Computed values

Formula	Symmetry	System	Functional	Remark	Result	lab value
Ca₃Sc₂HfAs₆	#12	-	HSE06	-	DOS within ~0.4 eV of EF 0.326 states/eV per atom	-
Hf₂Nb₂S₅Te₃	#6	As_Te center (site 3 of 3), 1 in 6	rVV10	-	DOS within ~0.4 eV of EF 0.473 states/eV per atom	-
MoPd2	Immm	-	PBEsol	-	DOS within ~0.4 eV of EF 0.656 states/eV per atom	-
ordered Hf₀.₈₇₅Ti₀.₁₂₅C	#12	Ti_Hf⁰ center (site 1 of 4), 32-atom cell	r2SCAN-L	-	DOS within ~0.4 eV of EF 0.140 states/eV per atom	-
Sc2Ti2N3	P-1	-	r2SCAN	-	DOS within ~0.4 eV of EF 0.394 states/eV per atom	-
Ti₂ZnN MAX phase	-	B_N center, 1 in 8	HSE06	-	DOS within ~0.4 eV of EF 0.368 states/eV per atom	-
Fe₃CoPt₂Ni₂	#47	V_Ni⁰ center (next to 8 Fe and 4 Pt), 32-atom cell	r2SCAN	-	DOS within ~0.4 eV of EF 0.572 states/eV per atom; spin polarization near EF -55.73 %; net spin magnetisation per cell 52.67 μ_B; maximum local spin moment 3.230 μ_B	-
Zr₃O	#182	Mo_Zr center, 1 in 18	r2SCAN	-	DOS within ~0.4 eV of EF 0.628 states/eV per atom	-
YRe₄Si₂	#136	Pb_Si center, 1 in 8	r2SCAN+SOC	-	DOS within ~0.4 eV of EF 0.442 states/eV per atom	-
CrIn₂Se₄	#74	In_Se⁰ center (next to 2 Cr and 2 In), 28-atom cell	PBEsol	-	DOS within ~0.4 eV of EF 0.351 states/eV per atom; spin polarization near EF -3.50 %; net spin magnetisation per cell 13.3 μ_B; maximum local spin moment 3.087 μ_B	-
Fe₃Co₃Ni₄	#156	Zn_Co center (next to 6 Co, 3 Fe and 3 Ni), 11.1% Zn	PBEsol	-	DOS within ~0.4 eV of EF 1.096 states/eV per atom; spin polarization near EF -36.13 %; net spin magnetisation per cell 40.99 μ_B; maximum local spin moment 2.396 μ_B	-
B2 CoAl	#221	Cu_Co center, 1 in 16	r2SCAN	-	DOS within ~0.4 eV of EF 0.466 states/eV per atom	-
Mg₄La₃Sc	#123	Li_Mg center (9-fold site), 6.25% Li	r2SCAN	-	DOS within ~0.4 eV of EF 1.048 states/eV per atom	-
Ti3Rh4Au	R-3m	-	PBEsol	-	DOS within ~0.4 eV of EF 0.777 states/eV per atom	-
L12 FePd₃	-	Rh_Pd center, 1 in 24	HSE03	-	DOS within ~0.4 eV of EF 0.444 states/eV per atom; spin polarization near EF -34.12 %; maximum local spin moment 3.827 μ_B	-
Zr₄GaPN₂	#187	Ga_N⁰ center, 32-atom cell	HSE06	-	DOS within ~0.4 eV of EF 0.227 states/eV per atom	-
Nb₁₁AsTe₄	#8	-	HSE06	-	DOS within ~0.4 eV of EF 0.437 states/eV per atom	-
1T-SiTe₂	#164	I_Te center, 1 in 36	mBEEF	doubtful	DOS within ~0.4 eV of EF 0.306 states/eV per atom	-
PtAu₇	#225	-	SOGGA11	-	DOS within ~0.4 eV of EF 0.280 states/eV per atom	-
In₇As₂Sb₅	#12	V_Sb⁰ center (site 2 of 3), 42-atom cell	r2SCAN	-	DOS within ~0.4 eV of EF 0.480 states/eV per atom	-
Zr	Fm-3m	neutral B interstitial, 27-atom cell	MS-PBEl	-	DOS within ~0.4 eV of EF 1.337 states/eV per atom	-
TiAuAl2	P4/mmm	neutral Au vacancy, 32-atom cell	LDA	-	DOS within ~0.4 eV of EF 0.553 states/eV per atom	-
Sr₂LaFe₃O₉	#164	-	r2SCAN	-	DOS within ~0.4 eV of EF 0.213 states/eV per atom; spin polarization near EF -10.59 %; maximum local spin moment 3.410 μ_B	Sr2LaFe3O9 (phase not stated): ordered moment = 2.8 μB (for Fe, Fe5+ site, charge-ordered state, approximate, neutron diffraction)
Zr₄C₂TeSe	#187	Ti_Zr center (site 1 of 2), 1 in 16	r2SCAN	-	DOS within ~0.4 eV of EF 0.252 states/eV per atom	-